When [Zr(C2O4)(OH)2(H2O)3] in water (pentagonal bipyramidal, singlet, ligand bound by 2 carboxyl O; ligand, in any protonation state: oxalate) is calculated with B3LYP-D4/C-PCM with no outer waters, the harmonic wavenumber of the highest-frequency mode is 3830 1/cm.
We ran ωB97M-V//ωB97X-D3(BJ) on the gas-phase dissociative ionization e⁻ + BH2(NH2) → BH(NH2) + H⁺ + 2 e⁻ (remark: not checked against measurements) and found that its thermochemical onset at 0 K is 18.01 eV.